With GGA-PBE, we obtain for the (100) face of Mo$_3$B$_2$ (P4/mbm, tetragonal) (slab thickness = 12.0 Å) a density of states within about 0.2 eV of the Fermi level of 0.557 states/eV per atom.
Calculations on AsBrSn₂ (No. 31) with rev-vdW-DF2 yield a formation energy of -0.4 eV/atom.